Simulation summary

r²SCAN gives cubic In2O3 (Ia-3) doped with 1.9×10²¹ cm⁻³ Se (4.17% of the O sites) (periodically doped with neutral impurities, r2SCAN cell parameters from before doping) (remark: not checked against measurements) a mean linear strain ε_lin if the fixed-cell constraint were released of 1.194 %, a linear lattice strain per unit dopant concentration of 6.26 Å3 and a computed ΔEg from dopant-induced strain only of -0.203 eV.